DFT results

Within r2SCAN meta-GGA, in-plane C diffusion in the Σ5 (210)/[001] symmetric tilt GB of BCC Nb (remark: this method missed its lab check) is found to have an E_seg relative to the most stable bulk Nb site (negative = bound) of -0.73 eV.